| formula | symmetry | case | experiment | functional | remark | result |
|---|---|---|---|---|---|---|
| SnGeS2Se2 | Pm | ultrathin sheet, 3-layer slab | - | PBE0@PBE | - | computed Eg (direct) 1.470 eV |
| Ti2N2O | Cc | - | - | PBE | - | compression modulus 211 GPa |
| C15 HfZn2 | Fd-3m | neutral Zn vacancy, 24-atom cell, Zn-rich | - | r²SCAN | - | formation energy E_f 1.91 eV |
| Ga3AlAs4 | P1 | neutral As interstitial, 32-atom cell | - | PBE | - | maximum displacement of a host atom from its unrelaxed position 1.254 Å |
| HfZr2N3 (001) | I4/mmm | d_slab = 13.8 Å | - | r²SCAN | - | work function φ 2.02 eV |
| wurtzite CdS (10-10) | - | d_slab = 10.7 Å | CdS (P63mc): ionisation energy = 7.21 eV | r2SCAN+D4 | - | valence band maximum below the vacuum level 6.18 eV |
| scheelite-type HfGeO4 | - | Zr_Hf, 1 out of 4 | - | r²SCAN | - | ΔE_sub 0.15 eV |
| In2O3 | - | (0001) film, about 10 Å thick, with Y for the outermost In | - | HSE06@PBE | - | valence band maximum below the vacuum level 4.94 eV |
| LaYGa2O6 | R32 | - | - | PBE | doubtful | reciprocal of the direction-averaged inverse hole effective mass 1.721 m0 |
| MgSn5O6 | Cm | - | - | PBE+D3(BJ) | - | computed maximum gap around the Fermi energy 0.763 eV; computed energy of the lowest unoccupied state relative to the highest occupied state 0.763 eV |
| orthorhombic MgSiN2 (010) | - | d_slab = 6.5 Å | - | PET-OMat-S+D3(BJ) (machine-learned potential) | - | surface energy σ 2.41 J/m² |
| MgCu4Sn | F-43m | - | - | LDA | - | mean density of states in a window of roughly ±0.4 eV centred on EF 0.185 states/eV per atom |
| ZrMoSe4 | P-6m2 | neutral O_i, 24-atom supercell, elemental reference states | - | r2SCAN+rVV10 | - | formation energy E_f -2.50 eV |
| HfSeTe | P3m1 | sheet, 4 layers | - | LDA | doubtful | work function φ 5.06 eV |
| TaNbN2 | Pm | neutral V_N (next to 5 Ta), 24 atoms/cell | - | LDA | - | mean density of states in a window of roughly ±0.4 eV centred on EF 0.246 states/eV per atom |
| AlSb | P3m1 | Si substituting for Al, 1 in 18 | - | PBEsol | doubtful | ΔE_sub 1.31 eV |
| CoNiSi2 | P21 | (100) surface, 13.2 Å film | - | LDA | doubtful: it includes the strain energy of another functional's geometry | surface energy σ 2.28 J/m² |
| HfZrO4 | P21/m | neutral Hf_Zr, 24 atoms/cell | - | PBEsol | - | average outward movement of the atoms coordinating the defect site -0.015 Å; maximum displacement of a host atom from its unrelaxed position 0.017 Å |
| Ti2Mo3 | - | thin film exposing the (100) face, ~13 Å thick ({211} of the parent cubic lattice), outermost Ti replaced by Ta | - | PBEsol | - | work function φ 3.90 eV |
| Ga3Sn | Cm | - | - | r²SCAN | - | mean density of states in a window of roughly ±0.4 eV centred on EF 0.245 states/eV per atom |
| Pd3Ir2PtGe3 | Pm | - | - | vdW-DF-C09 | - | mean density of states in a window of roughly ±0.4 eV centred on EF 0.523 states/eV per atom; alloy formation enthalpy from the Pm parent compounds PdPtGe and PdIrGe -13.96 meV/atom |
| clausthalite (PbSe) | - | (001)-oriented surface, d_slab = 18.5 Å | - | PBEsol | - | surface energy σ 0.25 J/m² |
| YRu2Si2 (100) | I4/mmm | d_slab = 6.2 Å | - | PBE | doubtful: it includes the strain energy of another functional's geometry | surface energy σ 2.17 J/m² |
| ZrCl3 | P63/mcm | Hf_Zr, 25% Hf-doped | - | LAK | - | mean density of states in a window of roughly ±0.4 eV centred on EF 0.225 states/eV per atom |
| ScTaMo4 | F-43m | Hf_Sc, 1 out of 4 | - | rVV10 | - | mean density of states in a window of roughly ±0.4 eV centred on EF 0.581 states/eV per atom |
| ZrNb3 (010) | Cmmm | d_slab = 4.8 Å | - | PBEsol | - | work function φ 4.49 eV |
| wurtzite AlP | P63mc | (10-10) surface, 13.5 Å film | - | PBE | - | conduction band minimum below the vacuum level 3.92 eV |
| Al2InGa3N6 | P31m | - | - | PBEsol | - | heat of formation -0.78 eV/atom |
| Sn4S4Te3Se | P3m1 | - | - | PET-MAD-S 1.6+D3(BJ) (machine-learned potential) | - | average volume per atom 26.9 Å³/atom |
| Sn3S2Se4 | Cm | ultrathin sheet, layer number N = 1 | - | MACE-MPA-0+D3(BJ) (machine-learned potential) | - | heat of formation -0.36 eV/atom |
| CaF2-type CoSi2 (111) | - | d_slab = 6.2 Å | - | LDA | - | mean density of states in a window of roughly ±0.2 eV centred on EF 0.548 states/eV per atom |
| NiSb2 (001) | Pnnm | d_slab = 11.7 Å | - | LDA | - | computed bandgap 0.00 eV |